Relaxed structures from a DFT study of an O vacancy near the interface of Al2O3 on Al0.25Ga0.75N(0001)

They can include metastable forms and reference structures, such as a clean host or a free molecule. Learned potentials proposed many of the starting structures, and made any amorphous part.

A periodic cell (Al71Ga56H4N75O78, charge +1, net moment 1 μB), relaxed in r2SCAN:
284
Lattice="11.4785 0 0 -0.4415 11.47 0 -0.3357 -0.4538 23.5157" pbc="T T T"
N 3.49 0.895 0.017
N 5.581 3.182 0.026
N 2.525 4.007 0.1
N 7.848 5.498 0.062
N 0.807 10.1 0.066
N 0.357 1.689 0.202
N 8.726 2.407 0.156
N 10.956 4.794 0.152
N 4.714 6.296 0.209
N 6.922 8.603 0.19
N 6.536 0.169 0.318
N 1.736 7.085 0.279
N 10.046 7.851 0.321
N 3.947 9.333 0.258
N 9.12 10.942 0.318
Al 5.175 1.462 0.731
Ga 2.181 2.189 0.726
Ga 7.348 3.726 0.698
Ga 10.476 3.001 0.777
Ga 4.319 4.466 0.763
Ga 1.234 5.259 0.823
Ga 9.569 6.012 0.824
Ga 6.543 6.771 0.788
Ga 2.568 10.63 0.77
Ga 10.96 11.345 0.817
Al 8.281 0.724 0.886
Al 3.486 7.579 0.855
Ga 0.358 8.359 0.857
Ga 8.671 9.108 0.897
Al 5.664 9.843 0.869
N 5.165 1.392 2.672
N 2.147 2.169 2.699
N 10.508 2.966 2.719
N 7.391 3.725 2.688
N 4.309 4.487 2.721
N 6.519 6.798 2.738
N 3.392 7.559 2.738
N 2.547 10.668 2.726
N 8.233 0.681 2.762
N 1.237 5.302 2.767
N 9.605 6.014 2.769
N 0.388 8.305 2.795
N 8.719 9.092 2.813
N 5.654 9.892 2.751
N 10.943 11.369 2.756
Al 6.495 0.181 3.347
Al 3.437 0.93 3.34
Ga 5.631 3.191 3.324
Ga 0.361 1.694 3.364
Ga 8.724 2.471 3.364
Ga 2.544 3.972 3.351
Ga 10.944 4.746 3.386
Ga 7.824 5.5 3.366
Ga 4.746 6.281 3.354
Al 1.677 7.045 3.382
Ga 10.062 7.808 3.389
Ga 6.946 8.58 3.41
Ga 3.865 9.363 3.357
Ga 0.803 10.112 3.403
Ga 9.156 10.891 3.401
N 6.511 0.169 5.247
N 3.396 0.886 5.256
N 0.303 1.711 5.32
N 8.771 2.466 5.319
N 5.637 3.204 5.279
N 2.535 3.967 5.301
N 10.917 4.697 5.342
N 7.801 5.535 5.317
N 4.785 6.307 5.311
N 1.655 7.03 5.278
N 10.024 7.831 5.339
N 3.832 9.38 5.306
N 0.818 10.117 5.348
N 6.977 8.555 5.362
N 9.159 10.83 5.352
Ga 8.271 0.671 5.934
Ga 5.166 1.419 5.904
Ga 2.091 2.179 5.948
Al 10.492 2.948 5.948
Ga 7.405 3.723 5.924
Ga 4.313 4.497 5.889
Ga 1.212 5.248 5.948
Ga 9.596 6.016 5.925
Al 6.521 6.797 5.913
Ga 3.419 7.575 5.919
Ga 0.337 8.318 5.944
Al 8.722 9.075 5.936
Ga 5.622 9.861 5.929
Al 2.543 10.622 5.931
Ga 11.378 -0.096 5.964
N 4.264 4.481 7.828
N 6.524 6.792 7.801
N 8.735 9.078 7.831
N 2.557 10.589 7.835
N -0.074 -0.077 7.923
N 8.268 0.691 7.896
N 5.148 1.429 7.854
N 2.048 2.207 7.928
N 10.483 2.889 7.857
N 7.427 3.683 7.879
N 1.237 5.214 7.921
N 9.606 5.995 7.869
N 3.419 7.615 7.872
N 0.335 8.301 7.896
N 5.569 9.864 7.885
Ga 5.615 3.214 8.441
Ga 4.743 6.289 8.403
Ga 6.947 8.6 8.448
Ga 6.483 0.187 8.524
Ga 3.392 0.9 8.515
Al 0.311 1.667 8.526
Al 8.738 2.433 8.471
Al 2.561 3.959 8.461
Ga 10.897 4.701 8.502
Ga 7.829 5.506 8.473
Ga 1.67 7.038 8.508
Ga 10.043 7.777 8.508
Al 3.839 9.363 8.492
Ga 0.801 10.078 8.542
Ga 9.172 10.863 8.498
N 4.746 6.27 10.318
N 8.765 2.446 10.361
N 5.588 3.244 10.378
N 2.641 3.973 10.36
N 7.801 5.511 10.431
N 6.913 8.67 10.388
N 3.831 9.398 10.407
N 9.177 10.847 10.446
N 6.431 0.204 10.497
N 3.359 0.858 10.492
N 0.273 1.644 10.464
N 10.868 4.667 10.479
N 1.682 7.011 10.485
N 10.041 7.735 10.458
N 0.845 10.022 10.525
Ga 7.385 3.688 10.923
Al 4.37 4.548 10.949
Ga 1.227 5.181 10.882
Ga 6.476 6.832 10.949
Ga 2.069 2.208 10.995
Al 10.454 2.9 11.045
Ga 3.481 7.568 11.002
Ga 8.719 9.072 11.009
Al 5.582 9.895 10.988
Ga -0.097 -0.215 11.137
Ga 8.259 0.665 11.071
Ga 5.079 1.522 11.101
Ga 0.318 8.22 11.143
Al 2.537 10.592 11.144
Ga 9.538 5.977 11.168
H 8.329 0.664 12.608
O 4.782 4.766 12.679
O 1.121 4.991 12.717
O 6.556 7.253 12.734
O 5.343 9.891 12.738
O 1.821 2.439 12.822
O 7.312 3.31 12.759
O 3.865 7.422 12.812
O 8.997 8.872 12.836
O 4.609 2.064 12.932
O 10.413 2.944 12.895
O -0.354 10.597 12.944
O 9.043 6.043 13.039
O 0.171 7.781 13.035
O 2.56 10.801 13.041
Al 5.646 3.384 13.608
Al 0.549 3.536 13.642
Al 8.102 7.544 13.552
Al 8.759 2.831 13.73
Al 5.296 8.236 13.702
Al 4.014 5.923 13.832
Al 0.834 6.334 13.812
Al 4.217 10.721 13.836
Al 10.483 9.044 13.963
Al 3.044 2.472 14.129
Al 0.993 10.893 14.074
O 8.68 1.272 14.641
O 2.407 6.158 14.642
O -0.26 5.17 14.731
O 6.95 8.516 14.732
O 4.134 3.845 14.82
Al 9.359 5.657 14.816
O 5.41 0.457 14.903
O 4.306 9.324 14.888
O 8.958 3.94 15.039
O 5.074 6.745 14.969
O 9.63 7.567 14.998
O 0.573 0.643 15.059
O 6.599 2.913 15.107
O 1.491 3.055 15.136
O 0.675 9.438 15.075
O 9.448 10.201 15.106
Al 10.235 0.448 15.214
Al 7.028 1.111 15.423
O 7.538 5.873 15.539
Al 7.961 9.553 15.785
Al 6.493 7.236 16.029
Al 7.458 4.15 16.163
Al 2.458 6.489 16.365
O 7.175 10.988 16.351
Al 4.659 0.856 16.521
Al 0.767 1.982 16.456
Al -0.097 5.119 16.535
O 10.449 1.516 16.593
Al 4.337 3.998 16.582
Al 4.112 9.124 16.59
O 0.74 6.65 16.703
O 2.648 8.186 16.715
Al 0.939 8.863 16.741
O 9.751 5.769 16.829
Al 9.586 7.554 16.941
O 7.945 8.218 16.968
O 6.261 1.407 17.099
O 3.866 2.357 17.113
O 0.183 3.595 17.342
O 5.925 4.488 17.251
O 3.186 5.189 17.296
O 5.341 7.989 17.25
O 10.719 8.865 17.308
O 4.026 10.739 17.354
O 8.526 3.755 17.631
Al 9.591 2.394 17.829
Al 7.218 0.246 17.921
O 1.607 1.341 17.95
O 1.535 9.751 18.311
O 8.589 1.077 18.517
Al 9.062 5.287 18.578
Al 3.307 2.262 18.828
O 9.678 7.141 18.874
Al 1.585 -0.098 19.032
Al 5.076 7.611 18.965
Al 10.306 9.301 18.982
Al 5.89 4.567 19.088
O 5.956 10.727 19.121
Al 0.341 3.448 19.231
O 2.165 3.619 19.236
O 8.71 10.074 19.228
O -0.593 11.006 19.152
O 10.601 2.168 19.295
O 10.723 4.912 19.291
Al 2.92 5.276 19.262
O 4.644 5.942 19.294
O 1.657 6.592 19.313
O 3.757 8.77 19.284
Al 4.142 10.595 19.287
O 3.435 0.535 19.457
Al 9.91 0.479 19.547
O 4.821 3.185 19.533
Al 1.947 8.397 19.52
O 7.538 5.127 19.585
Al -0.214 6.62 19.701
Al 7.153 9.602 19.739
O 6.514 8.023 19.817
O 0.105 8.452 19.957
O 1.61 -0.354 20.991
O 6.737 2.014 21.204
O 0.531 3.57 21.162
O 3.031 5.083 21.176
O 4 10.549 21.215
O 9.341 0.589 21.26
O 2.05 8.585 21.342
O 3.4 2.216 21.413
Al 5.237 2.853 21.432
O 5.79 4.693 21.405
O 10.769 6.253 21.426
O 8.963 3.782 21.455
Al 7.595 5.06 21.53
O 7.257 9.695 21.505
Al 3.177 0.39 21.567
O 8.012 6.855 21.61
O 4.826 7.57 21.593
O 10.029 9.216 21.622
Al 0.485 9.532 21.641
Al 2.229 3.576 21.726
Al 8.342 2.065 21.789
Al 10.606 4.451 21.793
Al 6.627 8.011 21.772
Al 4.468 5.827 21.866
Al 3.669 8.927 21.913
Al 9.621 7.471 22.013
Al 8.769 10.436 22.013
H 0.008 1.212 22.697
H 6.229 -0.308 22.808
H 1.377 6.649 22.773

A periodic cell (Al71Ga56H4N75O78), relaxed in r2SCAN:
284
Lattice="11.4785 0 0 -0.4415 11.47 0 -0.3357 -0.4538 23.5157" pbc="T T T"
N 3.492 0.902 0.017
N 5.581 3.19 0.035
N 2.525 4.013 0.109
N 10.956 4.802 0.142
N 7.851 5.506 0.067
N 0.803 10.105 0.063
N 0.358 1.694 0.2
N 8.727 2.412 0.154
N 4.714 6.305 0.204
N 6.924 8.608 0.186
N 6.537 0.176 0.316
N 1.736 7.092 0.276
N 10.047 7.854 0.317
N 3.948 9.343 0.254
N 9.118 10.941 0.318
Al 5.176 1.469 0.73
Ga 2.183 2.193 0.724
Ga 7.35 3.731 0.695
Ga 10.478 3.008 0.768
Ga 4.32 4.476 0.763
Ga 1.231 5.266 0.819
Ga 9.572 6.016 0.821
Ga 6.542 6.776 0.782
Al 3.488 7.587 0.848
Ga 2.567 10.637 0.764
Ga 10.958 11.349 0.812
Al 8.284 0.729 0.882
Ga 0.358 8.365 0.853
Ga 8.672 9.108 0.894
Al 5.665 9.848 0.864
N 5.169 1.394 2.671
N 2.151 2.17 2.698
N 10.513 2.969 2.713
N 7.396 3.727 2.688
N 4.312 4.49 2.721
N 6.522 6.799 2.735
N 3.395 7.561 2.732
N 5.658 9.893 2.747
N 2.549 10.67 2.722
N 8.238 0.683 2.759
N 1.239 5.305 2.764
N 9.61 6.016 2.768
N 0.392 8.307 2.791
N 8.724 9.093 2.811
N 10.946 11.372 2.752
Al 6.5 0.183 3.344
Al 3.441 0.932 3.339
Ga 5.635 3.193 3.322
Ga 2.547 3.974 3.349
Ga 0.365 1.696 3.362
Ga 8.731 2.473 3.361
Ga 10.948 4.747 3.387
Ga 7.829 5.502 3.363
Ga 4.75 6.283 3.353
Al 1.681 7.046 3.38
Ga 10.067 7.809 3.387
Ga 6.95 8.58 3.407
Ga 3.867 9.365 3.352
Ga 0.807 10.115 3.401
Ga 9.16 10.892 3.398
N 6.519 0.166 5.242
N 3.402 0.885 5.252
N 0.311 1.71 5.316
N 8.781 2.465 5.315
N 5.644 3.203 5.277
N 2.541 3.965 5.297
N 10.925 4.695 5.343
N 7.809 5.534 5.313
N 4.793 6.305 5.308
N 1.661 7.026 5.274
N 10.032 7.828 5.336
N 3.838 9.378 5.3
N 0.824 10.116 5.345
N 9.168 10.827 5.348
N 6.986 8.551 5.357
Ga 8.28 0.669 5.933
Ga 5.173 1.416 5.904
Ga 7.414 3.721 5.922
Ga 4.318 4.494 5.891
Ga 9.603 6.014 5.927
Al 6.528 6.794 5.912
Ga 3.426 7.571 5.918
Ga 0.345 8.315 5.944
Al 8.73 9.073 5.935
Ga 5.629 9.857 5.925
Al 2.55 10.62 5.931
Ga 11.387 -0.095 5.966
Ga 2.098 2.178 5.951
Al 10.502 2.945 5.953
Ga 1.221 5.244 5.954
N 5.159 1.421 7.848
N 4.269 4.473 7.827
N 6.533 6.784 7.797
N 8.747 9.074 7.828
N 2.567 10.584 7.829
N -0.061 -0.075 7.923
N 8.281 0.686 7.889
N 2.059 2.204 7.924
N 10.497 2.883 7.861
N 7.441 3.678 7.871
N 1.249 5.206 7.925
N 9.616 5.991 7.869
N 3.427 7.604 7.867
N 0.345 8.295 7.891
N 5.579 9.854 7.874
Ga 5.628 3.208 8.44
Ga 4.753 6.279 8.409
Ga 6.957 8.592 8.447
Ga 6.495 0.175 8.519
Ga 3.401 0.898 8.524
Al 0.33 1.666 8.545
Al 8.749 2.427 8.473
Al 2.571 3.948 8.478
Ga 10.907 4.696 8.511
Ga 7.838 5.499 8.476
Ga 1.678 7.031 8.515
Ga 10.054 7.773 8.512
Al 3.849 9.352 8.487
Ga 0.811 10.073 8.542
Ga 9.186 10.86 8.499
N 4.758 6.253 10.32
N 8.779 2.437 10.359
N 5.606 3.236 10.362
N 2.65 3.957 10.38
N 7.812 5.505 10.428
N 6.928 8.656 10.382
N 3.841 9.375 10.39
N 9.198 10.843 10.442
N 6.454 0.176 10.477
N 3.374 0.85 10.484
N 0.3 1.647 10.486
N 10.877 4.664 10.484
N 1.686 7 10.486
N 10.055 7.731 10.46
N 0.851 10.014 10.511
Ga 7.395 3.679 10.929
Ga 1.238 5.17 10.897
Al 4.386 4.527 10.964
Ga 6.485 6.821 10.958
Ga 3.488 7.549 11.009
Ga 8.733 9.07 11.007
Al 5.589 9.874 10.985
Ga 8.272 0.652 11.07
Ga 5.116 1.498 11.1
Ga 2.105 2.194 11.07
Al 10.465 2.895 11.054
Al 2.549 10.577 11.131
Ga -0.077 -0.216 11.151
Ga 9.543 5.976 11.172
Ga 0.333 8.222 11.153
H 8.343 0.643 12.604
O 4.785 4.734 12.69
O 1.131 4.99 12.733
O 6.56 7.264 12.734
O 5.32 9.847 12.723
O 7.328 3.325 12.759
O 3.845 7.359 12.814
O 9.016 8.889 12.833
O 4.73 1.971 12.877
O 1.839 2.422 12.908
O 10.411 2.955 12.895
O -0.314 10.629 12.949
O 9.036 6.065 13.03
O 2.563 10.763 12.972
O 0.192 7.805 13.052
Al 5.621 3.332 13.597
Al 8.103 7.575 13.556
Al 8.757 2.839 13.734
Al 0.544 3.535 13.662
Al 5.259 8.209 13.697
Al 0.827 6.338 13.822
Al 4.196 10.721 13.812
Al 3.987 5.862 13.868
Al 10.511 9.097 13.959
Al 1.045 11.021 14.093
Al 2.934 2.321 14.369
O 8.658 1.284 14.636
O -0.296 5.184 14.712
O 2.379 6.171 14.687
O 6.939 8.524 14.743
O 4.081 3.826 14.827
Al 9.339 5.668 14.803
O 5.503 0.372 14.854
O 4.246 9.291 14.858
O 0.454 0.704 15.035
O 5.072 6.725 14.959
O 9.653 7.567 14.998
O 6.587 2.926 15.105
O 8.969 3.939 15.051
O 0.69 9.554 15.092
O 9.426 10.181 15.102
Al 10.155 0.433 15.241
O 1.371 3.092 15.227
Al 7.006 1.107 15.428
O 7.532 5.873 15.51
Al 7.941 9.556 15.816
Al 6.482 7.227 16.016
Al 7.452 4.153 16.158
Al 4.51 0.853 16.36
Al 2.375 6.468 16.422
O 7.226 11.018 16.403
Al 0.664 1.926 16.486
Al -0.166 5.004 16.511
Al 4.335 4.007 16.585
Al 4.057 9.111 16.56
O 10.366 1.378 16.699
O 2.555 8.192 16.742
O 9.712 5.758 16.837
O 0.71 6.437 16.849
Al 0.964 9.095 16.768
Al 9.625 7.55 16.916
O 7.963 8.198 16.969
O 6.156 1.387 17.051
O 3.845 2.399 17.145
O 5.926 4.515 17.25
O 5.311 7.99 17.229
O 3.218 5.215 17.326
O 10.761 8.867 17.315
O 3.973 10.732 17.316
O -0.02 3.492 17.382
O 8.496 3.751 17.643
Al 7.15 0.307 17.924
Al 9.584 2.404 17.873
O 1.541 1.353 17.981
O 1.552 9.83 18.358
O 8.506 1.125 18.59
Al 9.053 5.292 18.572
Al 3.305 2.288 18.829
O 9.701 7.167 18.874
Al 5.065 7.623 18.948
Al 10.275 9.27 18.995
Al 1.538 -0.051 19.09
Al 5.889 4.585 19.079
O 5.909 10.748 19.11
O 2.131 3.633 19.223
O 8.682 10.073 19.224
Al 4.093 10.613 19.226
O -0.626 10.985 19.19
Al 0.308 3.416 19.259
O 10.699 4.901 19.332
Al 2.921 5.28 19.26
O 4.649 5.958 19.325
O 3.744 8.774 19.277
O 10.562 2.143 19.368
O 1.676 6.604 19.358
Al 9.856 0.456 19.544
O 3.409 0.568 19.474
Al 1.944 8.409 19.524
O 4.813 3.216 19.553
O 7.533 5.145 19.591
Al -0.193 6.616 19.681
Al 7.112 9.636 19.73
O 6.499 8.043 19.807
O 0.113 8.462 19.957
O 1.589 -0.32 21.018
O 6.726 2.023 21.219
O 0.53 3.56 21.18
O 3.031 5.079 21.182
O 3.985 10.562 21.2
O 9.315 0.577 21.273
O 2.046 8.613 21.347
O 3.4 2.233 21.428
Al 5.232 2.873 21.433
O 5.794 4.705 21.426
O 10.781 6.267 21.425
O 8.953 3.79 21.462
Al 7.592 5.068 21.53
O 7.235 9.708 21.501
Al 3.181 0.405 21.557
O 8.01 6.865 21.607
O 4.822 7.585 21.599
O 10.018 9.216 21.616
Al 0.476 9.544 21.634
Al 2.226 3.582 21.737
Al 8.338 2.066 21.78
Al 10.601 4.463 21.773
Al 6.622 8.02 21.759
Al 4.466 5.839 21.854
Al 3.669 8.948 21.905
Al 9.624 7.473 22.006
Al 8.754 10.43 22.012
H 0.013 1.215 22.694
H 6.229 -0.299 22.806
H 1.374 6.655 22.77

A periodic cell (Al71Ga56H4N75O78, charge +2), relaxed in HSE06:
284
Lattice="11.4785 0 0 -0.4415 11.47 0 -0.3357 -0.4538 23.5157" pbc="T T T"
N 3.507 0.886 0.021
N 5.59 3.178 0.03
N 8.739 2.389 0.147
N 2.541 3.998 0.121
N 10.972 4.787 0.117
N 7.86 5.487 0.064
N 0.819 10.093 0.068
N 0.368 1.684 0.206
N 4.728 6.286 0.215
N 6.934 8.587 0.195
N 6.544 0.16 0.326
N 1.746 7.084 0.29
N 10.06 7.843 0.308
N 3.958 9.323 0.273
N 9.132 10.928 0.306
Al 5.185 1.459 0.735
Ga 2.191 2.181 0.729
Ga 7.362 3.716 0.686
Ga 10.486 3.005 0.757
Ga 4.328 4.463 0.77
Ga 1.235 5.259 0.812
Ga 9.588 6.003 0.801
Ga 6.553 6.76 0.789
Ga 2.578 10.626 0.77
Ga 10.967 11.343 0.808
Al 8.292 0.713 0.878
Al 3.495 7.571 0.861
Ga 0.365 8.358 0.857
Ga 8.684 9.096 0.887
Al 5.676 9.835 0.874
N 5.161 1.412 2.679
N 2.141 2.186 2.708
N 10.501 2.987 2.71
N 7.386 3.742 2.687
N 4.304 4.508 2.731
N 6.513 6.817 2.744
N 3.388 7.579 2.748
N 2.541 10.687 2.73
N 8.232 0.695 2.76
N 1.229 5.325 2.766
N 9.6 6.037 2.76
N 0.381 8.331 2.799
N 8.717 9.11 2.811
N 5.65 9.908 2.762
N 10.937 11.388 2.753
Al 6.491 0.203 3.342
Al 3.43 0.949 3.34
Ga 8.719 2.491 3.348
Ga 5.625 3.213 3.318
Ga 2.535 3.996 3.341
Ga 0.349 1.715 3.352
Ga 10.933 4.769 3.371
Ga 7.821 5.522 3.352
Ga 4.741 6.305 3.353
Al 1.667 7.072 3.378
Ga 10.057 7.83 3.384
Ga 6.946 8.6 3.406
Ga 3.855 9.388 3.355
Ga 0.796 10.138 3.402
Ga 9.152 10.908 3.393
N 6.492 0.216 5.253
N 3.377 0.928 5.265
N 0.276 1.753 5.318
N 8.746 2.509 5.314
N 5.612 3.251 5.281
N 2.51 4.015 5.301
N 10.889 4.746 5.334
N 7.78 5.583 5.312
N 4.764 6.358 5.318
N 1.631 7.088 5.284
N 10.008 7.882 5.346
N 3.808 9.431 5.316
N 6.962 8.604 5.368
N 0.794 10.169 5.358
N 9.143 10.876 5.356
Ga 8.256 0.717 5.926
Ga 5.144 1.47 5.898
Ga 2.062 2.224 5.921
Al 10.465 2.998 5.928
Ga 7.381 3.773 5.902
Ga 4.289 4.549 5.872
Ga 1.181 5.303 5.921
Ga 9.57 6.07 5.91
Al 6.501 6.848 5.907
Ga 3.397 7.628 5.914
Al 8.705 9.129 5.938
Ga 5.6 9.908 5.917
Al 2.514 10.67 5.939
Ga 11.354 -0.047 5.966
Ga 0.314 8.379 5.951
N 10.44 2.964 7.845
N 4.219 4.56 7.821
N 6.49 6.867 7.807
N 8.71 9.162 7.848
N -0.113 -0.003 7.948
N 8.24 0.757 7.905
N 5.11 1.506 7.867
N 2.003 2.269 7.904
N 7.383 3.757 7.862
N 1.188 5.304 7.898
N 9.567 6.076 7.86
N 3.385 7.693 7.881
N 0.3 8.398 7.927
N 5.534 9.934 7.882
N 2.502 10.661 7.867
Al 8.69 2.515 8.445
Ga 5.576 3.307 8.421
Al 2.496 4.031 8.393
Ga 7.796 5.572 8.45
Ga 4.707 6.365 8.388
Ga 6.919 8.682 8.435
Ga 6.45 0.252 8.496
Ga 3.345 0.98 8.504
Al 0.268 1.752 8.5
Ga 10.854 4.779 8.468
Ga 1.631 7.12 8.495
Ga 10.007 7.85 8.508
Al 3.806 9.445 8.489
Ga 9.143 10.942 8.524
Ga 0.747 10.171 8.59
N 8.693 2.559 10.337
N 2.528 4.046 10.274
N 4.701 6.362 10.325
N 5.519 3.383 10.379
N 10.809 4.766 10.445
N 7.755 5.593 10.411
N 6.898 8.776 10.385
N 3.789 9.51 10.412
N 6.392 0.287 10.476
N 3.303 0.966 10.506
N 0.217 1.769 10.453
N 1.634 7.12 10.485
N 10.002 7.818 10.469
N 9.149 10.958 10.519
N 0.748 10.164 10.691
Ga 1.161 5.28 10.838
Ga 7.321 3.793 10.935
Al 4.21 4.651 10.86
Ga 6.451 6.932 10.891
Ga 8.203 0.786 11.032
Ga 5.063 1.615 10.994
Ga 1.99 2.312 10.962
Al 10.382 3.017 11.004
Ga 3.436 7.679 10.972
Ga 8.707 9.16 11.042
Al 5.553 9.981 10.992
Ga 9.487 6.05 11.147
Ga -0.159 0.006 11.222
Ga 0.264 8.307 11.168
Al 2.506 10.698 11.181
H 8.23 0.906 12.573
O 3.945 4.765 12.645
O 1.047 5.09 12.661
O 6.555 7.323 12.676
O 4.733 2.198 12.824
O 10.359 2.972 12.835
O 7.304 3.402 12.81
O 3.847 7.61 12.779
O 5.377 9.959 12.759
O 1.845 2.634 12.859
O 9.08 8.923 12.879
O 8.99 6.084 13.017
O 0.173 7.911 13.092
O 2.574 10.857 13.057
O -0.022 0.009 13.42
Al 3.377 3.217 13.439
Al 8.104 7.577 13.501
Al 0.423 3.659 13.617
Al 8.752 2.755 13.737
Al 5.345 8.282 13.7
Al 5.865 3.138 13.83
Al 3.852 6.161 13.772
Al 0.759 6.391 13.794
Al 4.205 10.699 13.858
Al 10.472 8.902 14.189
Al 1.157 11.123 14.227
O 8.65 1.138 14.59
O -0.385 5.263 14.573
O 2.321 6.226 14.654
O 6.992 8.437 14.74
Al 10.214 0.298 14.833
O 4.393 3.736 14.835
Al 9.305 5.616 14.815
O 5.089 6.738 14.845
O 5.275 0.519 14.897
O 4.315 9.309 14.909
O 9.052 3.85 15.036
O 9.656 7.493 15.049
O 0.597 9.624 15.085
O 6.812 2.729 15.211
O 9.434 10.088 15.162
O 0.999 3.341 15.273
O 2.118 0.734 15.482
Al 7.009 0.928 15.477
O 7.511 5.725 15.506
Al 7.98 9.415 15.87
Al 6.498 7.113 15.995
O 10.823 1.207 16.225
Al 7.601 4.027 16.256
Al -0.059 4.667 16.295
O 7.061 10.815 16.302
Al 1.053 1.872 16.446
Al 2.333 6.373 16.438
Al 4.569 0.782 16.57
Al 4.426 3.927 16.622
Al 4.052 9.014 16.603
O 2.493 8.134 16.674
O 9.742 5.568 16.804
O 0.715 6.112 16.844
Al 0.972 9.137 16.774
Al 9.669 7.354 17.005
O 7.987 8.039 16.977
O 6.212 1.252 17.129
O 3.835 2.317 17.13
O 5.308 7.866 17.198
O 6.025 4.364 17.281
O 3.31 5.159 17.252
O 10.813 8.722 17.299
O 3.994 10.642 17.348
O -0.035 3.299 17.439
Al 9.917 2.193 17.613
O 8.659 3.487 17.629
Al 7.262 0.14 17.893
O 8.803 0.841 18.174
O 1.618 1.392 18.172
O 1.586 9.797 18.35
Al 9.166 5.036 18.558
O 9.779 7.016 18.848
Al 3.305 2.235 18.882
Al 5.095 7.542 18.941
Al 10.343 9.18 18.982
Al 1.586 -0.106 19.146
Al 5.94 4.506 19.119
O 5.999 10.656 19.113
O 2.164 3.628 19.209
O 3.778 8.711 19.23
O 8.734 9.937 19.2
O -0.572 10.886 19.165
O 10.601 1.986 19.308
Al 0.356 3.264 19.277
Al 2.964 5.229 19.269
O 4.688 5.88 19.296
O 1.734 6.561 19.317
Al 4.171 10.54 19.282
O 10.757 4.758 19.428
Al 9.903 0.352 19.492
O 3.509 0.496 19.491
O 4.825 3.159 19.543
Al 1.973 8.358 19.525
O 7.616 5.008 19.556
Al -0.138 6.509 19.667
Al 7.176 9.516 19.74
O 6.518 7.951 19.807
O 0.155 8.38 19.949
O 1.637 -0.371 21.019
O 9.271 0.509 21.192
O 6.743 1.99 21.198
O 0.567 3.428 21.197
O 3.064 5.031 21.188
O 4.034 10.491 21.215
O 2.08 8.574 21.34
O 3.418 2.187 21.409
Al 5.25 2.834 21.433
O 5.829 4.672 21.388
O 10.827 6.224 21.421
O 8.982 3.729 21.471
Al 7.638 5.015 21.518
O 7.282 9.62 21.497
Al 3.228 0.355 21.565
O 8.044 6.811 21.596
O 4.841 7.536 21.601
O 10.062 9.18 21.608
Al 0.506 9.499 21.643
Al 10.64 4.407 21.717
Al 8.35 2.02 21.772
Al 2.253 3.537 21.753
Al 6.646 7.954 21.778
Al 4.493 5.793 21.869
Al 3.693 8.892 21.933
Al 9.662 7.428 21.992
Al 8.779 10.385 22
H 0.035 1.22 22.702
H 6.23 -0.32 22.817
H 1.385 6.652 22.786
